Computed values

compound, space group, functional, shear modulus (Hill average) [GPa], Young's modulus (Hill average) [GPa], elastic constant C11 [GPa], elastic constant C12 [GPa], elastic constant C13 [GPa], elastic constant C33 [GPa]
trigonal Co11Pd3 intermetallic, P3m1, SevenNet-l3i5 (machine-learned potential), 66.53, 180.4, 294.9, 177.3, 144.7, 357.7